GGA-PBEsol gives SrAgGe3 (space group I4mm) a resistivity ρ at 300 K of 26.3 μΩ-cm.
r²SCAN gives Al (under uniaxial strain of -2.4% in the [111] direction) (remark: doubtful: the cell may not be fully relaxed) a resistivity ρ at 300 K of 2.0 μΩ-cm. Experiment gives unstrained Al (Fm-3m) a resistivity of 2.82 μΩ cm (300 K).
GGA-PBEsol predicts that hexagonal AgTi4SnC2 (space group P-6m2) (keeping the MgTi4SnC2 lattice) has a resistivity ρ at 300 K of 38.2 μΩ-cm.
r²SCAN predicts that tetragonal SrRu2GeP (space group I4mm) has a resistivity ρ at 300 K of 22.6 μΩ-cm.
r²SCAN gives tetragonal Y3CuZn2 (space group P4/mmm) a resistivity ρ at 300 K of 50.7 μΩ-cm.
GGA-PBEsol predicts that hexagonal Sc2AlN (space group P63/mmc) has a resistivity ρ at 300 K of 27.1 μΩ-cm.
r²SCAN predicts that trigonal Hf2Nb2VN5 (space group P3m1) has a resistivity ρ at 300 K of 45.7 μΩ-cm.
r²SCAN predicts that hexagonal Rh3Cd (space group P63/mmc) has a resistivity ρ at 300 K of 25.3 μΩ-cm.
r²SCAN gives ZrAuZn2 (space group Fm-3m) (on the lattice of TiAuZn2) a resistivity ρ at 300 K of 36.7 μΩ-cm.
GGA-PBEsol predicts that tetragonal WCuAl4 (space group I4/mmm) has a resistivity ρ at 300 K of 10.1 μΩ-cm.
GGA-PBEsol predicts that orthorhombic ScAlGa (space group Cmcm) (keeping the ScAlSi lattice) has a resistivity ρ at 300 K of 22.7 μΩ-cm.
r²SCAN gives tetragonal MgCaRh2Ge2 (space group P4mm) a resistivity ρ at 300 K of 42.3 μΩ-cm.
r²SCAN gives cubic Pd3Rh (space group Pm-3m) (keeping the Pd3Ag lattice) a resistivity ρ at 300 K of 11.6 μΩ-cm.
GGA-PBEsol gives tetragonal La2N (space group P4/mmm) a resistivity ρ at 300 K of 36.2 μΩ-cm.
r²SCAN predicts that Zr2CO (space group R-3m) (at 6 GPa) has a resistivity ρ at 300 K of 15.6 μΩ-cm.
GGA-PBEsol gives trigonal TaMo5 (space group P-3m1) a resistivity ρ at 300 K of 4.8 μΩ-cm.
GGA-PBEsol gives trigonal SrMgCu2Ga2 (space group P-3m1) (keeping the SrMgAu2Ga2 lattice) a resistivity ρ at 300 K of 17.2 μΩ-cm.
GGA-PBEsol gives trigonal Pd2Ga2Ge (space group P-3m1) a resistivity ρ at 300 K of 18.1 μΩ-cm.
r²SCAN predicts that orthorhombic W2IrNi (space group Pmm2) has a resistivity ρ at 300 K of 16.8 μΩ-cm.
r²SCAN gives hexagonal Mg3AgAl3Ge2 (space group P-62m) a resistivity ρ at 300 K of 23.9 μΩ-cm.
r²SCAN predicts that tetragonal Ta2TiC3 (space group P4/nmm) has a resistivity ρ at 300 K of 21.0 μΩ-cm.
GGA-PBEsol gives tetragonal Pt5Cu (space group P4/mmm) (keeping the Au5Cu lattice) a resistivity ρ at 300 K of 22.5 μΩ-cm.
GGA-PBEsol gives LaYAgMg (space group P4mm) a resistivity ρ at 300 K of 57.6 μΩ-cm.
GGA-PBEsol predicts that TaNbPt (space group Fmmm) has a resistivity ρ at 300 K of 45.9 μΩ-cm.
GGA-PBEsol gives orthorhombic SrZnGa2Sn (space group Imm2) a resistivity ρ at 300 K of 27.8 μΩ-cm.
GGA-PBEsol predicts that tetragonal HfZrZnAg (space group P4mm) has a resistivity ρ at 300 K of 26.9 μΩ-cm.
r²SCAN gives orthorhombic Ta2WAl9 (space group Fmmm) a resistivity ρ at 300 K of 40.1 μΩ-cm.
r²SCAN predicts that hexagonal YZrSnC (space group P-6m2) (keeping the ScZrSnC lattice) has a resistivity ρ at 300 K of 18.9 μΩ-cm.
GGA-PBEsol gives orthorhombic TiAgInSn (space group Pmmm) (keeping the ZrAgInSn lattice) a resistivity ρ at 300 K of 26.2 μΩ-cm.
r²SCAN predicts that cubic YAuAgIn (space group F-43m) has a resistivity ρ at 300 K of 23.0 μΩ-cm.
GGA-PBEsol predicts that tetragonal TaPd6Sb (space group P4/mmm) has a resistivity ρ at 300 K of 34.9 μΩ-cm.
r²SCAN predicts that tetragonal AgLaCu (space group P4/nmm) (keeping the MgLaCu lattice) has a resistivity ρ at 300 K of 43.8 μΩ-cm.